Simulation summary

compound	system	functional	remark	net s spin on the atom (in its PAW sphere) [electrons]	net p spin on the atom (in its PAW sphere) [electrons]
amorphous phase of InGaZnO4 (3 K/ps quench)	O atom (neighbours Ga at 1.89 Å (which has 4 O), Ga at 1.94 Å (4 O), Zn at 2.05 Å (4 O), Zn at 2.12 Å (4 O); 1.91 Å from the defect) at an O vacancy (charge +1; the missing O was bonded to 1 In, 1 Ga and 1 Zn; nearest metals Ga at 1.6 Å, Zn at 1.8 Å, In at 2.0 Å, Zn at 3.4 Å and In at 3.4 Å)	DFT (r2SCAN)	a learned potential made the glass; this form is never the stable one in HSE06	0.012	0.057